Calculated properties

vdW-DF2 run on NO adsorbed on TiN(111) terminated by a complete O layer on the sites of the next N layer, non-dissociative adsorption, θ = 1.08 nm⁻² (remark: an idealized termination; a bond of the surface opens) finished: shortest bond from adsorbate N to surface Ti = 1.90 Å
rev-vdW-DF2 run on SiIN(CH3)2* on TiSi2(131) (C54 phase, Si/Ti termination, cell with a < b < c) (remark: a bond is so stretched that an adsorbate may be little more than its pieces; some starts fell apart, so it may be short-lived) finished: shortest bond from adsorbate N to surface Ti = 2.42 Å, shortest bond from adsorbate Si to surface Si = 2.34 Å, shortest bond from adsorbate Si to surface Ti = 2.67 Å, shortest bond from adsorbate I to surface Ti = 2.72 Å, C-N bond length within the adsorbate = 1.48 Å, N-Si bond length within the adsorbate = 1.80 Å